DFT results

With TM, we obtain for tetragonal LiCuAg2ZrSe4 (space group P-42m, no. 111) (remark: doubtful: the cell and its end members may not have kept one structure) an alloy formation enthalpy from the P-43m parent compounds LiAg3ZrSe4 and LiCu3ZrSe4 of -14.55 meV/atom.